Computed values

| formula | space group | method | root-mean-square Fermi velocity [10⁵ m/s] | ratio of the middle to the lowest plasma frequency |
|---|---|---|---|---|
| Cd6Cs2As5 | R-3m, rhombohedral | r²SCAN | 2.27 | 3.5 |